Computed values

r2SCAN+rVV10 predicts that Ni3 Ti2 V1 (space group No. 166) (remark: doubtful: it includes the strain energy of another functional's geometry) has an energy of formation of -0.27 eV per atom.
DFT (r2SCAN) gives B2 NiTi (space group Pm-3m) (at 4 GPa) a lattice constant a of 2.967 Å, a density of 6.773 g/cm³, a mean distance to the nearest neighbour of 2.570 Å, a shortest distance from Ti to its first shell of neighbours of 2.570 Å, a longest distance from Ti to its first shell of neighbours of 2.570 Å and a change in volume of -2.181 %. When NiTi (B2, Pm-3m) at ambient pressure is measured, a = 3.015 Å (298 K). When NiTi (high-temperature phase, Pm-3m) at ambient pressure is measured, the density is 6.45 g/cm³ (Nitinol, near-equiatomic).
DFT (PBEsol) predicts that ScHf3Co8 (space group R3m) has an energy of formation of -0.40 eV per atom.
MACE-MPA-0 (machine-learned potential) predicts that Al1 Ni2 Ti1 (space group No. 225) (under biaxial strain of -0.8% in the (001) plane) has an energy relative to the unstrained cell of 0.590 meV/atom and a mean in-plane stress, positive in tension of -0.904 GPa.
DFT (PBEsol) predicts that an isolated sheet of Co1 H2 O2 (120° spin configuration) has a work function of 1.77 eV.
DFT (PBEsol) gives Co1 Cu3 Fe2 (space group No. 6) (pressurized to 2 GPa) a density of states within about 0.2 eV of the Fermi level of 0.816 states/eV per atom, a spin polarisation near the Fermi level of -51.65 % and a largest spin moment on one atom of 2.389 μB.
MACE-MPA-0+D3(BJ) (machine-learned potential) gives Sb2In2Se3Te3 (space group R3m) a lowest optical phonon at the zone centre (negative if imaginary) of 20.27 cm⁻¹.
DFT (r2SCAN) gives S1 Te5 Zn6 (space group No. 12) a density of states within about 0.4 eV of the Fermi level of 0.258 states/eV per atom.
DFT (PBEsol) gives Co6 Fe5 In1 (space group No. 71) (+1.6% equibiaxial strain in (001), other strain components zero) a mean distance to the nearest neighbour of 2.422 Å, a shortest distance from Fe to its first shell of neighbours of 2.386 Å and a longest distance from Fe to its first shell of neighbours of 2.922 Å.
DFT (r2SCAN) predicts that Nb1 O9 Ta1 Zn4 (space group No. 158) has a volume of 11.0 Å³ per atom.
DFT (r2SCAN) gives Cd1 Ta2 (space group No. 69) a transverse speed of sound in a polycrystal of 2.187 km/s and an elastic Debye temperature of 274.3 K.
DFT (r2SCAN) predicts that Al1 Ni4 U1 (space group No. 216) (under biaxial strain of +3% in the (001) plane) has a volume of 13.5 Å³ per atom.
DFT (PBEsol) gives Al1 Lu1 Pd1 (space group No. 62) ([001] axis strained uniaxially by -3%) a density of states within about 0.4 eV of the Fermi level of 0.472 states/eV per atom, an energy relative to the unstrained cell of 4.794 meV/atom and a uniaxial stress, positive in tension of -2.883 GPa.
DFT (LDA) predicts that MgIrRuFeC (space group Pmmm) (remark: not the ground state) has a density of states within about 0.2 eV of the Fermi level of 0.881 states/eV per atom, a spin polarisation near the Fermi level of -41.47 % and a largest spin moment on one atom of 0.962 μB.
PET-OMat-S (machine-learned potential) gives TaNi7 (space group I4/mmm) an elastic constant C44 of 121.5 GPa, a Poisson's ratio (Hill average) of 0.318, a longitudinal speed of sound in a polycrystal of 5.472 km/s, a transverse speed of sound in a polycrystal of 2.827 km/s and an elastic Debye temperature of 416.9 K.
DFT (r2SCAN) gives Ag2 Si3 (space group No. 164) (at the lattice parameters of Pt₂Si₃) a density of states within about 0.2 eV of the Fermi level of 0.372 states/eV per atom.